With GGA-PBEsol, we obtain for C1 Ge7 Si8 (#6) (remark: doubtful: it includes the strain energy of another functional's geometry) an E$_f$ of 0.15 eV atom⁻¹.
With HSE06+D4, we obtain for the (010) surface of Cd2SiO4 (Pbam) (4.9 Å film) a calculated E$_{gap}$ of 1.63 eV.
With MACE-MPA-0+D3(BJ) (machine-learned potential), we obtain for W2Se3S (Cm) an E$_f$ of -0.67 eV atom⁻¹.
With HSE06@PBE, we obtain for an atomically thin sheet of Ga3 In1 Se4 (#8) (2 layers) (remark: doubtful) an E$_{vac}$ − E$_{VBM}$ of 5.97 eV.
With GGA-PBE, we obtain for the (111) surface plane of vacancy-ordered double perovskite caesium hexachloroplumbate(IV) (#225) (6.3 Å film) an average nearest-neighbor distance ⟨d$_{NN}$⟩ of 2.816 angstrom, a separation of the film's two opposite outermost atomic planes of 2.943 angstrom and a minimum interatomic distance of 2.579 angstrom.
Calculations on Li substituting for Zn (LiZn) in Mg1 O2 Zn1 (#166) (1 in 8) with GGA-PBEsol (remark: doubtful: the moment doesn't fit the electron count, so bands are partly filled on this k-mesh) yield a total magnetic moment per cell of 0.730 μB and a maximum atom-resolved spin moment of 0.093 μB.
Calculations on Pd5CdSe (P4/mmm) with BLYP yield an average DOS within approximately ±0.4 eV of the Fermi level of 0.362 states/eV per atom.
With GGA-PBEsol, we obtain for F substituting for O (FO) (4-fold site) in yavapaiite-type BaGeP$_2$O$_8$ (#12) (1 in 24) a calculated maximum bandgap in the neighbourhood of the Fermi energy of 3.696 eV and a calculated HOMO-LUMO energy gap ΔE$_{HL}$ of 0.000 eV.
With GGA-PBEsol, we obtain for a neutral missing P atom (VP) in Ba1 P1 Pt1 (#198) (24-atom cell) an average outward displacement of the defect's nearest neighbors of 0.359 angstrom and a greatest distance moved by any host atom of 0.364 angstrom.
Calculations on the (11-20) surface of Ga3PAsSb (P3m1) (8.1 Å film) with GGA-PBE (remark: doubtful: it includes the strain energy of another functional's geometry) yield a surface energy γ of 0.45 J m⁻².
With r2SCAN+D3(BJ), we obtain for Hf1 Se3 Te1 Zr1 (#6) a unit-cell parameter a of 6.403 angstrom, a unit cell dimension b of 3.821 angstrom and a c lattice constant of 6.608 angstrom.
With GGA-PBEsol, we obtain for B1 C2 P1(110) surface (#17) (8.6 Å film) an E$_{vac}$ − E$_{VBM}$ of 5.07 eV.
With GGA-PBE, we obtain for a neutral N vacancy (next to 2 W and 3 Zr) in ZrWN2 (P-6m2) (32-atom cell, from the pure elements) (remark: doubtful: it includes the strain energy of another functional's geometry) an E$_f$ of 1.37 eV.
With r2SCAN+D4, we obtain for C substituting for N (CN) (site 2 of 3) in Al5 Ga1 N6 (#157) (16.7% C) a total magnetic moment per cell of 1 μB and a maximum atom-resolved spin moment of 0.312 μB.
Calculations on Al1 Ga1 N3 Sc1(11$\bar{2}$0) surface (#156) (9.7 Å film) with GGA-PBEsol yield an average nearest-neighbor distance ⟨d$_{NN}$⟩ of 1.906 angstrom, a separation of the film's two opposite outermost atomic planes of 8.500 angstrom and a minimum interatomic distance of 1.811 angstrom.
With GGA-PBE, we obtain for a neutral missing Ta atom (VTa) (site 1 of 2) in Hf1 Mg1 O8 Ta2 (#3) (24-atom cell) a total magnetic moment per cell of 5.002 μB and a maximum atom-resolved spin moment of 0.762 μB.